At the r2SCAN+U level, Mo<sub>2</sub>Si<sub>2</sub>O<sub>7</sub> (C2/m) shows a largest atomic moment of 1.77 μB, a magnetisation of 0.00 T and a lead of parallel spins over the best other order of -11 meV per magnetic atom.

At the r2SCAN+U level, CuPdO2 (I4122) shows a largest atomic moment of 0.65 μB, a magnetisation of 0.00 T and a lead of parallel spins over the best other order of -22 meV per magnetic atom.

According to r2SCAN+U, Mg<sub>8</sub>Ni<sub>3</sub>Mn<sub>2</sub>O<sub>13</sub> (P1) has a largest atomic moment of 4.18 μB, a magnetisation of 0.09 T and a lead of parallel spins over the best other order of -31 meV per magnetic atom.

At the r²SCAN level, GdFeNi2Cu2 (Cmmm) shows a largest atomic moment of 7.14 μB, a magnetisation of 0.54 T, a size of the spin polarisation at Fermi level of 53 % and a lead of parallel spins over the best other order of -65 meV per magnetic atom.

According to r²SCAN, Nb7Si2N10 (P63/mmc) (remark: the magnetic order is undecided) has a largest atomic moment of 0.09 μB, a magnetisation of 0.03 T and a size of the spin polarisation at Fermi level of 31 %.

According to r²SCAN, Fe<sub>3</sub>Al<sub>2</sub>Si<sub>3</sub> (P-4n2) has a largest atomic moment of 1.19 μB and a magnetisation of 0.00 T.

According to r2SCAN+U, BaNi<sub>2</sub>F<sub>6</sub> (Pnma) has a largest atomic moment of 1.74 μB, a magnetisation of 0.00 T and a lead of parallel spins over the best other order of -28 meV per magnetic atom.

At the r2SCAN+rVV10 level, KNbS<sub>2</sub> (P2<sub>1</sub>/m) (remark: the magnetic order is undecided) shows a largest atomic moment of 0.14 μB, a magnetisation of 0.00 T, a size of the spin polarisation at Fermi level of 0.00 % and a lead of parallel spins over the best other order of -3 meV per magnetic atom.

At the r²SCAN level, RbRu<sub>2</sub>O<sub>6</sub> (Fd-3m) shows a largest atomic moment of 1.04 μB, a magnetisation of 0.00 T, a size of the spin polarisation at Fermi level of 0.00 % and a lead of parallel spins over the best other order of -52 meV per magnetic atom.

According to r2SCAN+rVV10, TiSeI (P2<sub>1</sub>/c) (remark: the magnetic order is undecided) has a largest atomic moment of 0.84 μB, a magnetisation of 0.14 T, a size of the spin polarisation at Fermi level of 100 % and a lead of parallel spins over the best other order of 1 meV per magnetic atom.

According to r²SCAN, Bi<sub>5</sub>Ge<sub>2</sub>O<sub>12</sub> (C2/m) (remark: the magnetic order is undecided) has a largest atomic moment of 0.14 μB, a magnetisation of 0.04 T, a size of the spin polarisation at Fermi level of 3 % and a lead of parallel spins over the best other order of 1 meV per magnetic atom.

At the r²SCAN level, LiCo2B2 (I4/mmm) shows a largest atomic moment of 0.69 μB, a magnetisation of 0.00 T, a size of the spin polarisation at Fermi level of 0.00 % and a lead of parallel spins over the best other order of -16 meV per magnetic atom.

According to r²SCAN, Pb3BiNiNb3O13 (Cc) has a largest atomic moment of 1.64 μB.

At the r2SCAN+U level, Mn<sub>3</sub>Nb<sub>6</sub>O<sub>11</sub> (P-3m1) (remark: the magnetic order is undecided) shows a largest atomic moment of 4.21 μB, a magnetisation of 0.00 T and a lead of parallel spins over the best other order of -29 meV per magnetic atom.

At the r²SCAN level, ordered PaSn<sub>2.5</sub>Ge<sub>0.5</sub> (P4/mmm) (remark: the magnetic order is undecided) shows a largest atomic moment of 0.45 μB, a magnetisation of 0.00 T, a size of the spin polarisation at Fermi level of 0.00 % and a lead of parallel spins over the best other order of -3 meV per magnetic atom.

According to r²SCAN, Mn2CoPd (Fm-3m) has a largest atomic moment of 3.70 μB, a magnetisation of 2.01 T, a size of the spin polarisation at Fermi level of 2 % and a lead of parallel spins over the best other order of 87 meV per magnetic atom.